DFT results

the gas-phase ligand exchange ZnCl2 + SiH3N(CH3)2 → Zn(N(CH3)2)Cl + SiH3Cl was studied in r2SCAN-D4//ωB97X-D3(BJ) (remark: not checked against measurements), where its enthalpy change of the reaction at 298 K equals 68.7 kJ/mol. Within HSE06 (partly with r2SCAN force constants) + T-matrix and Boltzmann transport, Ru on the Al site in wurtzite aluminum nitride (P6_3mc, no. 186) (charge state +1, free-carrier scattering neglected, directionally averaged) (remark: the same calculation in r2SCAN missed its lab check on dopants that give free carriers; the defect's scattering is probably a little low; from a small supercell, whose images affect the defect strongly) is found to have a defect concentration for a 10% reduction in lattice thermal conductivity at 300 K of 2.6e+18 per cm³ and a defect concentration for a 50% reduction in lattice thermal conductivity at 300 K of 5.2e+19 per cm³. the bimolecular gas-phase exchange MoOCl4 + Al(CH3)3 → MoO(CH3)Cl3 + Al(CH3)2Cl was studied in transition-state theory with Eckart tunneling on ωB97M-V//ωB97X-D3(BJ) (remark: not checked against measurements; overstated, as the saddle lies below the reactants), where its log10 of the high-pressure-limit rate constant (cm³ molecule⁻¹ s⁻¹) at 100 °C equals -10.8, its log10 of the high-pressure-limit rate constant (cm³ molecule⁻¹ s⁻¹) at 200 °C equals -11.7, its log10 of the high-pressure-limit rate constant (cm³ molecule⁻¹ s⁻¹) at 300 °C equals -12.3 and its log10 of the high-pressure-limit rate constant (cm³ molecule⁻¹ s⁻¹) at 400 °C equals -12.7. Within r2SCAN+rVV10, one Fe atom on free-standing monolayer 1H-MoS2 with a 21.8° tilt boundary of pentagons and heptagons, with S-S bonds (remark: not checked against measurements; a trap on the path costs more to leave; leaving the opening costs more) is found to have an activation energy for penetration of the sheet from the site where it lands of 0.00 eV.